Computed values

r²SCAN gives NaLaTiO4 (P4/nmm) a ρ of 4.91 g/cm3, a decomposition energy (negative if stable) of 2 meV per atom and an atomization energy per atom of 6.25 eV atom⁻¹.
HSE (32% exact exchange) with Kumagai-Oba charge correction predicts that the S impurity in Al41Ga7N48 has a depth of the (+/−) charge transition level of 0.219 eV and a photoionization energy of 1.35 eV.